DFT results

Within rev-vdW-DF2, Si_Mo in the first atomic plane of stepped Mo(321) (remark: this method missed its lab check on pure metals) is found to have a ΔE_sub (Si from Si(s), Mo to Mo(s)) of -1.87 eV and a solute segregation energy (zero at the corresponding site 4.0 Å deep, negative where this site is more stable) of -1.51 eV.